First-principles data

| Formula | Symmetry | Theory | Remark | Formation energy [eV per atom] |
|---|---|---|---|---|
| BiS2Sc3Te4 | No. 160 | r2SCAN+D3(BJ)-ATM+SOC | doubtful: it includes the strain energy of another functional's geometry | -1.2 |